First-principles data

We ran r2SCAN on a sheet of NbPtSeSTe2 (remark: doubtful) and found that its electron work function is 4.55 eV.